DFT results

Calculations on a S–vacancy defect pair (S_O–V_O) in baddeleyite-type HfO2 (charge -1, spin 1/2, on the O site with 3 Hf at a mean 2.08 Å and the O site with 3 Hf at a mean 2.08 Å, about C1 symmetry, nucleus: Hf with 7 O at 2.07 to 2.26 Å, 3.09 Å from the atom with the most spin) with PBEsol on HSE06 geometries (remark: hardly checked against measurements for such a metal; this charge is never the stable one; the orbital term is left out, and may be large; the isotropic part lacks core polarization) yield a ¹⁷⁷Hf isotropic hyperfine parameter a_iso of -9.95 MHz and an axial part (A∥ − A_iso)/2 of the ¹⁷⁷Hf hyperfine tensor of 5.98 MHz.